First-principles data

| Crystal | Space group | System | Theory | Vacuum work function [eV] |
|---|---|---|---|---|
| (110)-oriented DyZn12 surface | I4/mmm, #139 | top layer a half-occupied layer of Zn, then 2 Zn and 2 Zn | r2SCAN | 4.49 |
| (100)-oriented Y2FeCoGe2C surface | Cm, #8 | top layer Y, then C, Y, Ge and Fe | r2SCAN | 2.78 |
| PdTe (palladium monotelluride) | R3m, #160 | (10-10) facet, top layer Te (out of 3 Te), then 2 Pd | r2SCAN | 4.87 |
| (10-11)-oriented Sr3Ag2Al7 surface | R-3m, #166 | top layer Sr, then Al, Sr and Ag | r2SCAN | 2.38 |
| (100)-oriented Sr2Ir3CuGa4 surface | P-4m2, #115 | top layer SrIrCuGa2, then SrIr2Ga2 | r2SCAN | 3.54 |
| (100)-oriented V4Zn5 surface | I4/mmm, #139 | top layer 2 Zn, then V | r2SCAN | 3.59 |
| Hf3NbAl8 | R3m | (10-11) surface, ending in Al over Hf, 3 Al, Hf, Al and Nb | r2SCAN | 4.09 |
| (0001)-oriented ZrAgAl surface | P-6m2, #187 | top layer AgAl, then Zr | r2SCAN | 4.68 |